Calculated properties

amorphous SiO₂ with 4.1 OH per 100 Å² of surface, reaction O-H* + Ru(tmm)(CO)3 → O-Ru(CO)3(tmm·H)* (Ru(tmm)(CO)3 = tricarbonyl(trimethylenemethane)ruthenium) at a full inhibitor layer of tris(dimethylamino)(methyl)silane (bound by SiMe(NMe2)3 + H* → SiC5H15N2* + C2H7N; 1.4 per nm²), in-plane cell area 1.45 nm²; rev-vdW-DF2//r2SCAN+rVV10 (remark: not checked against measurements; one patch of a glass that a learned potential made; the slab has a lower form); reaction energy from the separated reactants to the adsorbed products: 0.01 eV
bare tungsten(110), inhibitor layer of acetone (bound by acetone → C3H5O* + ½ H2), in-plane cell area 1.48 nm²; optB88-vdW//r2SCAN+rVV10 (remark: r2SCAN+rVV10 missed its lab check on layers' densities and losses); stepwise reaction energy per added molecule for a coverage increase from 4.7 to 5.4 molecules/nm²: 0.12 eV
wurtzite AlN with 25% Sc on the cation sublattice, the Sc atoms occupying only every other basal plane, no external stress, supercell composition Al₃₆Sc₁₂N₄₈; r2SCAN+rVV10; V per cation: 22.55 Å³; c/a axial ratio: 1.571; average internal parameter u: 0.3873
clean Si(100)-p(2×2) surface with asymmetric dimers, C atom (bonded to 3 H and N; C-N 1.48 Å; one of 5 alike) of intact adsorbed HfCp(NMe2)3, 0.85 nm⁻² coverage; r2SCAN ΔSCF on r2SCAN+rVV10 geometries (remark: not checked against measurements; partly dissociated, with a bond stretched by over 18%); C 1s CLS (reference: C bonded to 3 H and 1 N in CpHf(NMe2)3 gas): 0.40 eV; initial-state component of the C 1s chemical shift with respect to C with one N and 3 H neighbours in cyclopentadienyl tris(dimethylamino)hafnium vapour: 2.04 eV; final-state (relaxation) contribution to the C 1s binding-energy shift vs C bound to 3 H and one N in gaseous CpHf(NMe2)3: -1.64 eV
Ta(NMe2)5 adsorbed on hydroxylated monoclinic ZrO2(-111), with 4.5 bridging OH per nm², undissociated, 0.75 molecules/nm²; ωB97M-V//r2SCAN+rVV10 (remark: not checked against measurements; at best metastable, as a reacted form is lower in r2SCAN+rVV10; a bond of the surface opens); adsorbate binding energy E_b (more negative = stronger binding): -1.56 eV
dissociation of adsorbed AlH₂(N(CH₃)₃) into adsorbed AlH₂ and adsorbed N(CH₃)₃ on Al/Ir-terminated IrAl(110); r2SCAN+rVV10//rev-vdW-DF2 (remark: the same calculation in rev-vdW-DF2 missed its lab check; a bond is so stretched that an adsorbate may be little more than its pieces; only an estimate, as no saddle converged); forward barrier E_a,fwd, referenced to the adsorbed reactant: 0.98 eV
the gas-phase dissociative ionization e⁻ + IrF3(NH2) → IrF3 + NH2⁺ + 2 e⁻; CCSD(T)//ωB97X-D3(BJ) (remark: not checked against measurements); thermodynamic energy threshold E_thr at 0 K: 14.23 eV
surface reaction MoO₂(NH)Br(ads) → MoO₂(NH)(ads) + Br(ads) on the Mo/N-terminated (001) plane of β-Mo₂N; r2SCAN+rVV10//rev-vdW-DF2 (remark: this method puts whole depositions too far uphill; the program warned about an electronic state); ΔE_rxn (species adsorbed separately): 0.01 eV